First-principles data

crystal  symmetry  functional  400–700 nm absorption cross section per volume of a sphere in water in the small-particle limit [μm²/μm³]  700–1350 nm absorption cross section per volume of a sphere in water in the small-particle limit [μm²/μm³]
Sr₂YPd₄Ga₃ intermetallic  P4̄m2, no. 115  r2SCAN meta-GGA  28  6.6
erbium aluminum germanide ErAl₂Ge₂  P3̄m1, no. 164  r2SCAN meta-GGA  11  7.6
MnAu3  I4/mmm  r2SCAN meta-GGA  18  4.9
Ta₁₄NbIr intermetallic  Cmmm, no. 65  r2SCAN meta-GGA  15  4.8
Sc₅PdAl₄ intermetallic  P4/mmm, no. 123  r2SCAN meta-GGA  16  4.2
titanium molybdenum silicide Ti₄Mo₂Si₅  Ibam, no. 72  r2SCAN meta-GGA  12  5.1
tetragonal LaC2  I4/mmm  r2SCAN meta-GGA  54  6.3
As1 Ge1 La1 Ru2  I4mm, no. 107  r2SCAN meta-GGA  14  7.3
Sr₂IrCuIn₄ intermetallic  Amm2, no. 38  r2SCAN meta-GGA  19  6.2
YbOs2Si2  I4/mmm  r2SCAN meta-GGA  19  8.8
Mn₂PdPt intermetallic  I4/mmm, no. 139  r2SCAN meta-GGA  9.7  1.7
calcium aluminum silicide Ca₂Al₃Si  R3̄m, no. 166  r2SCAN meta-GGA  15  5.0
Ag₃ZnGa₃ intermetallic  P6₃/m, no. 176  r2SCAN meta-GGA  6.8  1.7
Ba₂AgAu₃Ga₄ intermetallic  P4̄m2, no. 115  r2SCAN meta-GGA  23  5.0
Y₃Pt₂Sn₃ intermetallic  P6̄2m, no. 189  r2SCAN meta-GGA  17  4.9
Sr₂RuIrIn₄ intermetallic  Amm2, no. 38  r2SCAN meta-GGA  21  6.2